First-principles data

| formula | case | functional | remark | stable charge across the gap of amorphous InGaZn4O7 [e] |
|---|---|---|---|---|
| F interstitial near the amorphous Al2O3/amorphous InGaZn4O7 interface | 0.9 Å into the amorphous Al2O3 from interface 1, bonded to 1 Al + 1 Ga + 1 Zn at charge -1 | r²SCAN | one site in one model; shallow levels aren't counted | -1 |
| substitutional Ti on an Hf site near the amorphous HfO2/amorphous InGaZn4O7 interface | 0.7 Å deep in the a-HfO2 layer measured from interface 1, bonded to 5 O | TASK | one site in one model; shallow levels aren't counted | 0.00 |